Simulation summary

Within HSE06 hybrid DFT, Sr₂GaTaO₆(001) (#87) (Sr₂O₂-terminated, with GaTaO₄ beneath, from the bulk band edges) is found to have an electron affinity of -0.7 eV.
Y₂Fe₂O₇ (#227) was studied in r2SCAN meta-GGA, where its nearest neighbours (Fe–O) equals 1.93 Å and its nearest neighbours (Y–O) equals 2.16 Å.
Mg₂B₂₅(110) (#118) (MgB₂-terminated, with 2 B beneath) was studied in r2SCAN meta-GGA, where its work function equals 3.9 eV.
Within r2SCAN with HSE06 band edges, F on O's site in Bi3TaO7 (P-1) (site 2i at 0.47 0.38 0.69, in the growth that favours it most) (remark: further charges may be stable) is found to have a formation energy with Fermi level in mid gap of 0.07 eV.
Within r2SCAN meta-GGA, a defect pair of the Li interstitial and a N substitutional on O in wurtzite ZnO (#186) is found to have a binding energy (positive if they attract) (N_O(0) + Li_i(+1) → N_O–Li_i(+1)) of 0.10 eV and a binding energy (positive if they attract) (N_O(-1) + Li_i(+1) → N_O–Li_i(0)) of 0.64 eV.
A Tb substitutional on Na in NaLaGa₄S₈ (#70) (in the growth environment that most promotes this defect) was studied in r2SCAN with HSE06 band edges (remark: further charges may be stable), where its formation energy with Fermi level in mid gap equals 0.06 eV.
Within HSE06 hybrid DFT, a N substitutional on O in monoclinic Ba₂TiO₄ (site multiplicity 4, Wyckoff letter e, coordinates 0.28 0.01 0.57) (remark: further charges may be stable) is found to have a transition level above valence band (0/-1) of 2.56 eV and a transition level below conduction band (0/-1) of 3.20 eV.
A dilute Al solute in NiSi2 (Fm-3m) was studied in r2SCAN meta-GGA (remark: it replaces Si; with a chemical potential of -0.1 eV for the replaced atom), where its heat of solution from its element equals -1.03 eV.
Within r2SCAN meta-GGA, SrAuAl₂(010) (#63) (Sr-terminated, with 2 Al beneath) is found to have an outer atoms move out from slab middle (Sr) of -0.10 Å.
Within DD-RSH-CAM, a S substitutional on F in Li₂HfF₆ (#162) (remark: further charges may be stable) is found to have a transition level above valence band (+3/+2) of 5.93 eV, a transition level below conduction band (+3/+2) of 8.19 eV, a transition level above valence band (+2/+1) of 5.94 eV, a transition level below conduction band (+2/+1) of 8.18 eV, a transition level above valence band (+1/0) of 7.05 eV and a transition level below conduction band (+1/0) of 7.07 eV.
wolframite-type ScTaO4 (P2/c) was studied in r2SCAN meta-GGA, where its energy above hull equals 0.0 meV/atom, its cohesive energy equals 7.37 eV/atom, its density equals 6.89 g/cm³ and its formation energy with spin-orbit coupling equals -3.479 eV/atom.
Within r2SCAN with HSE06 band edges, antisite Sc on the Cu sublattice in SrCuScS₃ (#63) (in the growth environment that most promotes this defect) (remark: further charges may be stable) is found to have a formation energy with Fermi level in mid gap of 1.99 eV.
In experiments on ZnTe (F-43m), the defect level above the valence band is 79 meV (for As, acceptor). Within r2SCAN+rVV10 with HSE06 band edges, an As substitutional on Te in sphalerite ZnTe is found to have a transition level above valence band (0/-1) of 0.07 eV and a transition level below conduction band (0/-1) of 2.24 eV.
Within r2SCAN+rVV10 with HSE06 band edges, a Mg vacancy in Mg₂ZnTe₃ (#9) (4a (0, 0.08, 0)) is found to have a transition level above valence band (-1/-2) of 1.36 eV and a transition level below conduction band (-1/-2) of 1.57 eV.
Within r2SCAN+rVV10, LuSeI (#59) is found to have an exfoliation energy of 12.9 meV/Å², an exfoliation energy of 49 meV/atom, a layer ionisation energy of 6.42 eV and a layer electron affinity of 3.77 eV.
Within HSE06 hybrid DFT, Zn₂InGaO₅(112̄0) (#194) (Zn₂InGaO₅-terminated, with Zn₂InGaO₅ beneath, from the bulk band edges) is found to have an electron affinity of 4.0 eV.